Calculated properties

With r²SCAN+rVV10, we obtain for ZrAu2AsP (#156) a calculated band gap Eg of 0.0 eV. Calculations on Mn2Te2Se (#194) with r²SCAN+rVV10 yield a calculated band gap Eg of 0.0 eV. With r²SCAN+rVV10, we obtain for Ti2S3 (#11) a calculated band gap Eg of 0.0 eV. With r²SCAN+rVV10, we obtain for Pb2InGaTe5 (#8) a calculated band gap Eg of 0.5 eV. Calculations on Cu5I2O12 (#12) with r²SCAN+U yield a calculated band gap Eg of 1.8 eV. With HSE06 hybrid DFT, we obtain for Mg4BeSi5F30 (#1) a calculated band gap Eg of 10.3 eV. Calculations on TiRuO4 (I41md) with HSE06 hybrid DFT yield a calculated band gap Eg of 1.4 eV. Calculations on PdTiF6 (#225) with HSE06 hybrid DFT yield a calculated band gap Eg of 4.4 eV. Experiment gives CaI2 (P-3m1) a band gap of 6.0 eV. Calculations on CaI2 (#136) with HSE06 hybrid DFT yield a calculated band gap Eg of 4.5 eV. Calculations on RbTlI4 (#52) with HSE06 hybrid DFT yield a calculated band gap Eg of 2.4 eV. Calculations on LaSc3S6 (#14) (no spin) with r²SCAN+rVV10 yield a calculated band gap Eg of 1.5 eV. Experiment gives AgI (cubic) a band gap of 2.8 eV. With HSE06 hybrid DFT, we obtain for rock-salt AgI a calculated band gap Eg of 1.8 eV. Calculations on (CO2)3(Cl2) (R-3c) with HSE06 hybrid DFT yield a calculated band gap Eg of 4.3 eV. With HSE06 hybrid DFT, we obtain for CuFeO(AsO4) (#15) a calculated band gap Eg of 3.4 eV. With r2SCAN meta-GGA, we obtain for Ca2Cu2Te3 (#12) a calculated band gap Eg of 0.3 eV. Calculations on Mg6As (#2) with r2SCAN meta-GGA yield a calculated band gap Eg of 0.0 eV. With r²SCAN+rVV10, we obtain for BBi (P-1) a calculated band gap Eg of 0.0 eV. Calculations on Zn5O4 (#8) with r2SCAN meta-GGA yield a calculated band gap Eg of 0.0 eV. With r2SCAN meta-GGA, we obtain for SrCoSc2S6 (#12) a calculated band gap Eg of 0.4 eV. With r2SCAN meta-GGA, we obtain for Ga3C (#164) a calculated band gap Eg of 0.0 eV. With r2SCAN meta-GGA, we obtain for MgAlNbWN4 (#51) a calculated band gap Eg of 0.9 eV. With r2SCAN meta-GGA, we obtain for TiFeGa (#62) a calculated band gap Eg of 0.0 eV. Calculations on LiMn2F9 (#150) with HSE06 hybrid DFT yield a calculated band gap Eg of 5.1 eV. With HSE06 hybrid DFT, we obtain for AlMoO4 (#65) a calculated band gap Eg of 1.7 eV. Calculations on VS (#194) with r2SCAN meta-GGA yield a calculated band gap Eg of 1.2 eV. With r²SCAN+rVV10, we obtain for MoMnSb2 (#164) a calculated band gap Eg of 0.0 eV. Calculations on SrC2 (#13) with HSE06 hybrid DFT yield a calculated band gap Eg of 0.8 eV. Calculations on SrCr2O4 (#59) with HSE06 hybrid DFT yield a calculated band gap Eg of 4.6 eV. With HSE06 hybrid DFT, we obtain for Ca2SBr2 (#62) a calculated band gap Eg of 3.6 eV. With HSE06 hybrid DFT, we obtain for Na2AgCr2O8 (#2) a calculated band gap Eg of 1.9 eV. Calculations on SrGa2GeN4 (Pca21) with r2SCAN meta-GGA yield a calculated band gap Eg of 1.7 eV. With r²SCAN+rVV10, we obtain for Ba2Mn2Zn2As2Te3 (I-4m2) a calculated band gap Eg of 0.8 eV.